Task: estimate the ωB97X-D3(BJ) result for the saddle point for the gas-phase WO(OH)3F + H2O → WO(OH)4 + HF protonolysis reaction (singlet PES).
Answer: forming H–F bond length 1.10 angstrom and forming-bond H-F Mayer BO 0.56

Task: estimate the RPBE result for cobalt at the coincidence-lattice interface between Cu(111) and the Al-terminated (0001) face of wurtzite-structure AlN (area per solute 0.72 nm², supercell with 13:9 surface cells, rotation angle 13.9°, in-plane strains in AlN of -2.2% and -2.2%) (remark: the same calculation in r2SCAN missed its lab check; an idealized interface, with no sites tried inside the AlN; the host has moments that may be an artifact; the conductor would break within itself first).
Answer: Rice-Wang strengthening energy per solute atom (positive = strengthening, negative = embrittling), solute remaining on the Cu surface 0.09 eV

Q: What does ωB97M-V/C-PCM//B3LYP-D4 give for the aqueous cleavage of the Si-H bond of Si(GeH3)3-H (a cluster model of SiGe) by HF2⁻ with NH4⁺ (3 further explicit waters, etchant at 1 mol/L, its parts already together, associative path) (remark: this method missed its lab check)?
A: The ΔG of the reactant complex vs. separated reactants (25 °C) is 41.1 kJ/mol, the ΔG of the adduct intermediate with respect to the separate reactants at 25 °C is 68.1 kJ/mol, the ΔG‡ of TS2 (Si–H scission with H transfer, 25 °C) measured from the separated reactants is 95.0 kJ/mol and the Gibbs free energy of the product complex relative to the separated reactants at 25 °C is -29.8 kJ/mol.

Q: What does HSE06 give for the point defect Pt_In in cubic ordered In0.25Al0.75As [P-43m] (ordered alloy, elemental reference states for all atomic chemical potentials) (remark: a hybrid suits this metal reservoir poorly; not checked against measurements)?
A: The formation energy (charge -3, Fermi level at VBM) is 6.61 eV.

Q: What does PBE0-D3(BJ)/SMD//B3LYP-D4 with no outer waters give for the aqueous equilibrium [Mo(H2O)6]³⁺ + SO4²⁻ ⇌ [Mo(SO4)(H2O)5]⁺ + H2O (ligand, in any protonation state: sulfate) (remark: the same calculation in ωB97M-V/SMD missed its lab check; the method's mean absolute error on like measurements is 10.0 log units)?
A: The log₁₀ K_bind (25 °C) is 18.7.

Task: estimate the optB88-vdW//rev-vdW-DF2 result for adsorbed CH3CHCH2N(CH3)CH3 → adsorbed CH3CHCHN(CH3)CH3 + adsorbed H on θ-CuAl2(101) with Al/Cu termination (remark: the same calculation in rev-vdW-DF2 missed its lab check).
Answer: barrier height from the adsorbed reactant to the transition state 1.17 eV

Q: What does HSE06 give for a nearest-neighbor V_O–F_O pair in hexagonal La2O3 [P-3m1] (charge -1, spin 1, on the O site with 6 La at a mean 2.73 Å and the O site with 4 La at a mean 2.39 Å, about Cs symmetry, nucleus: La with 6 O at 2.31 to 2.75 Å and 1 F at 2.93 Å, 3.71 Å from the atom with the most spin) (remark: hardly checked against measurements for such a metal; the orbital term is left out, and may be large; the isotropic part lacks core polarization)?
A: The ¹³⁹La A-tensor principal component (smallest in magnitude) is 84.8 MHz, the middle eigenvalue of the ¹³⁹La hyperfine interaction tensor (ordered by absolute value) is 85.7 MHz and the largest-magnitude principal value of the ¹³⁹La hyperfine tensor is 116 MHz.

Task: estimate the RPBE result for the Mo adatom on Mo/Si-terminated C11b MoSi2(110) (ideal cut) (remark: the same calculation in r2SCAN missed its lab check on pure metals' adatoms; its lowest form is Mo on Si's site plus Si adatom; uses lower magnetic states in which it wasn't relaxed; this ideal face wouldn't be stable in equilibrium; may not be converged with the cell's size).
Answer: effective diffusion barrier along [-110], formation energy plus migration barrier, stoichiometric crystal at 300 °C 3.47 eV and Arrhenius activation energy for diffusion (formation + migration) at right angles to [-110], stoichiometric material at 300 °C 3.35 eV

Task: estimate the ωB97M-V/C-PCM//B3LYP-D4 result for the aqueous cleavage of the Si-Si bond of SiH(OSiH3)(SiH3)-SiH3 (a cluster model of silicon's native oxide) by OH⁻ with N(CH3)4⁺ (microsolvated by 3 additional H2O, c(preassociated etchant) = 1 mol/L, associative path) (remark: this method missed its lab check; rough, as its top isn't a saddle).
Answer: ΔG‡ at 25 °C (maximum rise in G from the reactants or any prior minimum) 31.0 kJ/mol and common logarithm of the transition-state theory (TST) rate per bond per second with 1 molar pre-associated etchant at 25 °C 7.4

Task: estimate the ωB97M-V//PBE0-D3(BJ) result for the gas-phase reaction WCl4 + NH3 → WCl3(NH2) + HCl (remark: not checked against measurements).
Answer: free energy change ΔG for the reaction at 500 K, 1 bar 32 kJ/mol and free energy change ΔG for the reaction at 700 K, 1 bar 28 kJ/mol

Q: What does r²SCAN+rVV10 give for a dangling bond on Si bonded to two C and one O, near the interface between SiO2 and the underlying 3C-SiC(001) (0.8 Å into the 3C-SiC from interface 1, total charge 0, reaction: Si• + HF → Si-F + H) (remark: one path at one site in one model; the released atom ends up bonded, not free; not checked against measurements)?
A: The energy of the initial state with respect to the neutral dangling bond plus free HF is -0.50 eV and the apparent reaction barrier measured from the isolated neutral dangling bond and gaseous HF is 0.99 eV.

Q: What does HSE06 on r²SCAN geometries give for an In atom (bonded to 5 O and 1 H; to 6 O without the defect; 2.27 Å from the defect) at an O vacancy holding one H (charge -1; as H on metal; the missing O was bonded to 3 In and 1 Zn; nearest metals In at 2.0 Å, Zn at 2.4 Å, In at 2.4 Å, In at 2.5 Å and Zn at 2.9 Å) in amorphous In-Ga-Zn oxide (In:Ga:Zn = 2:1:3) (remark: such values missed their lab check, which had only other elements; a learned potential made the glass; metals trap two of the electrons, and in HSE06 such forms are almost never as stable as charge +1; includes a lasting rearrangement of the glass)?
A: The ¹¹⁵In C_Q is -190 MHz.

Task: estimate the rev-vdW-DF2 result for BH2 on Ir(211) with 14.6 preadsorbed F atoms per nm² (simulation cell of 1.09 nm² in the surface plane) (remark: the layer rearranges into a higher form than its reference, and a lower one may exist; the layer has a lower arrangement that the search missed).
Answer: net QTAIM charge on the adsorbate 0.47 e, ΔWF on adsorption -0.35 eV and ω_max of the adsorbate (harmonic) 2598 cm^-1

Q: What does transition-state theory with Eckart tunneling on ωB97M-V//ωB97X-D3(BJ) give for the gas-phase protolysis Rh(acac)(cod) + (CH3)2NNH2 → Rh(CH3N(CH3)NH)(cod) + Hacac (Hacac: acetylacetone (enol), acac: acetylacetonate, cod: 1,5-cyclooctadiene) (remark: this method missed its lab check on rates)?
A: The log₁₀ of the rate coefficient in cm³ molecule⁻¹ s⁻¹ at 100 °C in the high-pressure limit is -27.1, the log₁₀ of the rate coefficient in cm³ molecule⁻¹ s⁻¹ at 200 °C in the high-pressure limit is -24.7, the log₁₀ of the rate coefficient in cm³ molecule⁻¹ s⁻¹ at 300 °C in the high-pressure limit is -23.2 and the log₁₀ of the rate coefficient in cm³ molecule⁻¹ s⁻¹ at 400 °C in the high-pressure limit is -22.1.

Q: What does ωB97X-D3(BJ) give for the reactant complex of the gas-phase oxidative addition Rh(EtCp) + SiHCl3 → RhH(SiCl3)(EtCp) (spin multiplicity 3)?
A: The net spin population on the first reactant fragment is 1.84.

Q: What does rev-vdW-DF2 give for HCO adsorbed on Rh(211) precovered with 1.7 hfac per nm² (1.78 nm² cell, hfac: hexafluoroacetylacetonate) (remark: this method missed its lab check on clean surfaces; the layer has a lower arrangement that the search missed; the search may have missed a lower arrangement of the layer)?
A: The energy of formation from CH4(g), H2O(g) and H2(g) is 0.95 eV.

Q: What does RPBE on r²SCAN geometries give for Ni migration by the vacancy mechanism in NiSi2 [Fm-3m] (self-diffusion) (remark: not checked against measurements; activation energies built on it missed their lab check)?
A: The migration barrier in all three dimensions is 2.95 eV.

Q: What does PBEsol on r²SCAN geometries give for the recoil ejection of AlF from the surface of initially clean Al(111) surface with F at a coverage of 7.3 × 10¹⁴ cm⁻² (kick along the outward normal to the group AlF as a whole with ligands that it shared with its neighbours, which has 7 Al-Al and 1 F-Al bonds to the surface and whose Al lies 4.69 Å below the highest atom, 0.83 nm² cell at 0 K) (remark: the same calculation in r2SCAN missed its lab check on differences between elements' cohesive energies)?
A: The energy to remove a neutral AlF fragment to infinity without any relaxation is 3.96 eV.

Task: estimate the harmonic transition-state theory on r²SCAN+rVV10//rev-vdW-DF2 result for the reaction CH3CH(CH3)OH* → CH3CH(CH2)OH* + H* on Ru(0001) precovered with 5.9 CH3 per nm² (1.02 nm² cell) (remark: the same calculation in rev-vdW-DF2 missed its lab check on clean surfaces' barriers; any barrier to entering the layer is left out; may be too fast, as any rise to the separated fragments isn't counted).
Answer: log10(reaction probability per collision from the gas) at 300 °C, site blocking by the layer ignored -6.0

Task: estimate the r2SCAN result for the point defect Y_Ti in cubic perovskite SrTiO3.
Answer: nearest-neighbor Y-O distance (charge state +1) 2.12 angstrom and off-centre displacement of the Y atom at charge +1 0.15 angstrom

Q: What does BEEF-vdW on rev-vdW-DF2 geometries give for an ordered monolayer of the carboxylic acid C7H6O2 (R-COOH → RCOO* + H*, R = phenyl, H* on a surface anion) on clean rutile SnO2(110) slab (remark: this kind of calculation missed its lab check; sensitive to the slab's thickness)?
A: The grafting density σ with minimum energy per molecule (σ = 2.33, 3.11 or 4.66) is 2.33 molecules/nm².

Task: estimate the r2SCAN result for a V_N–H pair near the Si3N4/GaN heterointerface on the polar faces (a-Si3N4/GaN(000-1) N-face, interface 2, 1.4 Å into the a-Si3N4) (remark: one site in one model; the passivant doesn't stay bonded at the defect; its depth differs with its charge; not checked against measurements).
Answer: Eb (>0 bound) vs. interstitial H at 1.8 Å in a-Si3N4, EF = E_VBM(GaN) -0.12 eV and H binding energy (positive if bound) relative to interstitial H 1.8 Å into amorphous Si3N4, Fermi level at mid-gap of GaN -0.12 eV

Q: What does PBE0-D3(BJ)//ωB97X-D3(BJ) give for the gas-phase formation of ReHCl4 and SiCl(CH3)3 from ReCl5 and SiH(CH3)3 via ligand exchange (remark: not checked against measurements; strong spin-orbit coupling is left out)?
A: The ΔH‡(298 K) relative to separated reactants on the triplet surface is 7.7 kJ/mol.

Task: estimate the HSE06 on r²SCAN geometries result for a Zn atom (bonded to 4 O; 3.40 Å from the defect) at an O vacancy holding one H (charge +1; as H on metal; the missing O was bonded to 1 Ga and 2 Zn; nearest metals Ga at 1.8 Å, Zn at 2.1 Å, Zn at 2.8 Å, Zn at 3.2 Å and Zn at 3.3 Å) in amorphous In-Ga-Zn oxide (In:Ga:Zn = 1:1:4) (remark: such values missed their lab check; a learned potential made the glass; the sign means little, as η is near 1).
Answer: zinc-67 quadrupolar coupling C_Q -17.9 MHz